PBEsol ΔSCF on r2SCAN+rVV10 geometries gives a C atom (bonded to 3 H and Al; one of 3 alike) of intact adsorbed AlMe3 on β-Si3N4 (0001) covered by 6.0 F and 6.0 NH per square nanometre (θ = 0.67 nm⁻²) (remark: not checked against measurements; at best metastable, as a reacted form is lower) a C 1s binding energy shift relative to C bonded to 3 H and Al in gas-phase trimethylaluminum of -1.32 eV.